Computed values

Formula & System & Method & Shortest bond from adsorbate O to surface Rh [Å] & Longest C-H bond length within the adsorbate [Å] & C-C bond length within the adsorbate [Å] & C-O bond length within the adsorbate [Å] & O-H bond length within the adsorbate [Å] \\
\hline
CH₃CH₂OH on CO-precovered Rh(111) (9.9 CO/nm²) & 1.01 nm² of surface per periodic cell & rev-vdW-DF2 & 2.22 & 1.10 & 1.51 & 1.47 & 0.98 \\